orthorhombic MgV3O7 [Pnma] | r²SCAN+U | volume 12 Å³/atom
ZnHfN [Pc] | r²SCAN | density 11.10 g/cm³ | energy above competing phases 59 meV/atom | cohesive energy 5.43 eV/atom | states at Fermi level 0.19 per eV per atom
TiRuOsO6 [P42nm] | r²SCAN+U | density 7.54 g/cm³ | energy above competing phases 46 meV/atom | states at Fermi level 0.20 per eV per atom
triclinic LaSi3As5 [P1] | r²SCAN+rVV10 | volume 24 Å³/atom